| Compound | Symmetry | Case | Functional | Calculated band gap [eV] |
|---|---|---|---|---|
| FrLi2As | Pmmn | - | HISS | 1.2 |
| Pd2In3 | - | thin film exposing the (100) face, ≈11 Å thick, In → Tl substitution at the outermost In sites | HSE06 hybrid DFT | 0.0 |